Simulation summary

When the (001) surface of Ru (Fm-3m) (7.5 Å film) is calculated with DFT (LDA), the surface energy per unit area is 3.5 J/m^2. When the (100) surface of RuSeTe (Pmn21) (7.9 Å film) is calculated with optB86b-vdW (remark: doubtful: it includes the strain energy of another functional's geometry), the surface energy per unit area is 1.4 J/m^2. We ran DFT (r2SCAN) on the (11-20) surface of Sn2SSe (R-3m) (8.3 Å film) (remark: doubtful: it includes the strain energy of another functional's geometry) and found that its surface energy per unit area is 0.1 J/m^2. We ran SevenNet-0 (machine-learned potential) on the (001) surface of IrO2 (Pa-3) (7.3 Å film) and found that its surface energy per unit area is 1.0 J/m^2. When the (0001) surface plane of Lu2 O3 (P-3m1, no. 164) (11.3-Å-thick slab) is calculated with DFT-PBEsol (remark: doubtful), the surface energy per unit area is 0.9 J/m^2. When the (001) surface plane of orthorhombic PtSi (Pnma, no. 62) (11.8-Å-thick slab) is calculated with DFT-PBEsol, the surface energy per unit area is 1.7 J/m^2. When the (11-20) surface plane of Al4 As2 Ga1 P3 (R3m, no. 160) (5.9-Å-thick slab) is calculated with DFT-PBEsol, the surface energy per unit area is 0.9 J/m^2. We ran rigid-ion Morse (force field) on the (001) surface plane of gamma-LiAlO2 (11.0-Å-thick slab) and found that its surface energy per unit area is 2.0 J/m^2. When the (110) surface plane of B2 HfRu (11.3-Å-thick slab) is calculated with WC (remark: doubtful: it includes the strain energy of another functional's geometry), the surface energy per unit area is 2.5 J/m^2. When the (010) surface plane of Co1 Ge1 Ni1 Si1 (Pmn2_1, no. 31) (10.5-Å-thick slab) is calculated with DFT-PBEsol, the surface energy per unit area is 2.4 J/m^2. When the (11-20) surface plane of Hg1 N1 P1 Sn1 (P3m1, no. 156) (5.9-Å-thick slab) is calculated with DFT-PBE, the surface energy per unit area is 0.5 J/m^2. When the (001) surface plane of Bi1 O2 Rb1 (C2/c, no. 15) (5.0-Å-thick slab) is calculated with DFT-PBEsol (remark: doubtful: it includes the strain energy of another functional's geometry), the surface energy per unit area is 0.3 J/m^2. When the (11-20) surface of Si2CGe (R3m) (5.0 Å film) is calculated with DFT-PBE (remark: doubtful: it includes the strain energy of another functional's geometry), the surface energy per unit area is 0.6 J/m^2. When the (010) surface plane of S3 Ta1 Tl1 (Pnma, no. 62) (3.5-Å-thick slab) is calculated with DFT-PBEsol, the surface energy per unit area is 0.3 J/m^2. We ran RPBE on the (010) surface plane of Co1 Fe1 (Cmmm, no. 65) (16.1-Å-thick slab) (remark: doubtful: it includes the strain energy of another functional's geometry) and found that its surface energy per unit area is 2.3 J/m^2. When the (11-20) surface plane of Bi1 S2 Tl1 (R-3m, no. 166) (8.2-Å-thick slab) is calculated with PET-OMAD-S (machine-learned potential), the surface energy per unit area is 0.3 J/m^2.